DFT results

At the DFT (LDA) level, HfSn2GeO8 in Cmm2 (+3% uniaxial strain along [100], other dimensions held) shows a direction-averaged hole mass m_h (harmonic mean) of 1.573 m_0 and a σ_uniaxial (tensile > 0) of 11.79 GPa. According to BLYP, La3YO6 in Pm has a direction-averaged hole mass m_h (harmonic mean) of 2.622 m_0. At the GLLB-SC level, α-Ga2O3 in R-3c (+1% uniaxial strain along [0001]) shows a direction-averaged hole mass m_h (harmonic mean) of 1.534 m_0. According to DFT-PBEsol, ordered Mg0.25Zn0.75O in Cm, monoclinic has a direction-averaged hole mass m_h (harmonic mean) of 0.625 m_0.